{"compound": "Br2 on Ru(0001)-(1×1)-H with H in fcc hollow sites", "system": "coverage 0.99 per nm², reacted: split into 2 × Br (on Ru), 1 Br-Br bond opened", "method": "r2SCAN+rVV10", "remark": "not checked against measurements; other products may be lower", "reactive adsorption energy from the gas (negative if exothermic) [eV]": -1.90}
{"compound": "monoclinic HfO2", "space_group": "P21/c", "system": "Mn-on-Hf substitution (Mn(Hf)), charge +1, spin 2, about C1 symmetry, nucleus: Hf with 7 O at 2.04 to 2.22 Å, 3.1 Å from the atom with the most spin", "method": "r2SCAN on HSE06 geometries", "remark": "the ground state is unsure", "N↑ − N↓ in the atom's Voronoi cell [electrons]": 0.003}
{"compound": "polar orthorhombic (Pca21) Hf0.5Zr0.5O2 with Ga on 12.5% of the cation sites and Ta on 12.5% of the cation sites", "system": "stress-free, one quasi-random Hf12Zr12Ga4Ta4O64 cell", "method": "r2SCAN+rVV10", "Ga effective coordination number": 5.4, "average bond length lav of Ga [angstrom]": 2.005, "Hf effective coordination number": 6.5, "average bond length lav of Hf [angstrom]": 2.117, "Zr effective coordination number": 6.4, "average bond length lav of Zr [angstrom]": 2.128}
{"compound": "gas-phase reaction IrCp(C2H4)2 + NH3 → Ir(NH2)(C2H4)2 + CpH", "method": "transition-state theory on ωB97M(2)//PBE0-D3(BJ)", "remark": "not checked against measurements; the saddle lies below the separated products; the barrier from the reactants' complex may be much higher", "common logarithm of the pseudo-unimolecular rate constant in s⁻¹ at 200 °C with the co-reactant at 100 Pa": -18.4, "common logarithm of the pseudo-unimolecular rate constant in s⁻¹ at 300 °C with the co-reactant at 100 Pa": -13.7, "common logarithm of the pseudo-unimolecular rate constant in s⁻¹ at 400 °C with the co-reactant at 100 Pa": -11.4}